Computed values

We ran DFT-LDA on NiAlPSe (R3m) and found that its formation energy from the elements is -0.36 eV/atom.
We ran DFT (r2SCAN) on CdGaAsSe (R3m) (remark: without LO-TO splitting) and found that its highest-frequency Γ mode without LO–TO splitting is 245 cm⁻¹.
When CaAl2SiGeO8 (P3) is calculated with SevenNet-l3i5 (machine-learned potential), the isotropic aggregate V_S is 3.646 km s⁻¹ and the Debye temperature Θ_D from the average sound velocity is 507.1 K.
When InAlBP3 (Pmn21) is calculated with PET-OMAD-S (machine-learned potential), the lowest optical phonon frequency at Γ (imaginary shown as negative) is 61.30 cm⁻¹, the lattice thermal conductivity at room temperature, averaged over x, y and z is 18.79 W m⁻¹ K⁻¹ and the isotopically pure lattice thermal conductivity κ_pure at room temperature, averaged over x, y and z is 18.91 W m⁻¹ K⁻¹.
We ran LDA (VWN) on Mg2AlNbO6 (Fm-3m) and found that its calculated lowest direct bandgap is 1.630 eV.
When Ge3N2O3 (Cmcm) (on the lattice of Ti3N2O3) is calculated with DFT (PBEsol), the lowest optical phonon frequency at Γ (imaginary shown as negative) is 37.39 cm⁻¹, the average electronic part of the relative permittivity is 5.691 and the zero-frequency electronic refractive index (directional average) is 2.385.
When Na3Ba3P2Sb (P-62m) is calculated with PET-OMat-S (machine-learned potential), the bulk modulus B_0 is 30 GPa.
We ran DFT (PBEsol) on TiRhCu2 (I4/mmm) and found that its Debye temperature Θ_D from the average sound velocity is 393.7 K.
When ordered In0.75Ga0.25As0.5P0.5 (Pmm2) is calculated with hybrid DFT (HSE06), the highest Γ-point phonon frequency of the simulation cell is 338.3 cm⁻¹ and the alloy formation enthalpy from the Pmm2 parent compounds In3GaP4 and In3GaAs4 is 5.338 meV per atom.
When Ba3SSe2 (Immm) is calculated with DFT (PBEsol), the static relative permittivity is 14.4.
When PbGeSi4 (Cm) is calculated with PET-OMat-S (machine-learned potential), the mean atomic volume is 23.8 Å3/atom.
We ran DFT (PBEsol) on ordered Cs0.25Rb0.25Li0.5I (Imm2) (+1% (100) biaxial strain) and found that its calculated electronic band gap is 3.66 eV.
We ran MACE-MPA-0 (machine-learned potential) on Na2LiSb (F-43m) and found that its mean atomic volume is 23.1 Å3/atom.
When InSb2Te (P-1) is calculated with DFT (PBEsol), the isotropic shear modulus μ (Hill approximation) is 15.70 GPa, the Young's modulus (Voigt–Reuss–Hill average) is 42.15 GPa, the VRH Poisson's ratio is 0.342, the speed of sound (longitudinal, polycrystalline) is 3.082 km s⁻¹, the isotropic aggregate V_S is 1.509 km s⁻¹ and the Debye temperature Θ_D from the average sound velocity is 163.8 K.
When SrTaNO2 (I4cm) is calculated with PBEsol+U, the electron effective mass m* is 0.51 m_e.
When Mg2TiO4 (P-3m1) is calculated with r2SCAN+D3(BJ)-ATM, the static relative permittivity is 9.3. Experiment gives Mg2TiO4 (Fd-3m) a static permittivity of 14 (ceramic).